The reaction C3H3N2* + H* → imidazole at a full inhibitor layer of imidazole (bound by imidazole + OH* → C3H3N2* + H2O; 3.3 per nm²) on amorphous HfO2 surface with an OH density of 6.7 nm⁻² (in-plane cell area 1.19 nm²) was studied in transition-state theory on r2SCAN+rVV10 (remark: this method missed its lab check on layers' densities and losses; one patch of a glass that a learned potential made), where its log10 of the forward pre-exponential factor (in s⁻¹) at 250 °C equals 12.8 and its log10 of the forward rate coefficient in s⁻¹ at 250 °C equals 12.2.
Within transition-state theory on r2SCAN+rVV10, the reaction C2H3O2* → C2H2O + HO* at a full inhibitor layer of acetic acid (bound by AcOH → C2H3O2* + ½ H2; 7.2 per nm²) on pristine Pt(111) (in-plane cell area 1.67 nm²) (remark: this method missed its lab check on layers' densities and losses; a higher saddle may lie on the way; the saddle may be that of another motion; with estimated vibrations) is found to have a log10 of the forward pre-exponential factor (in s⁻¹) at 250 °C of 13.4 and a log10 of the forward rate coefficient in s⁻¹ at 250 °C of -20.4.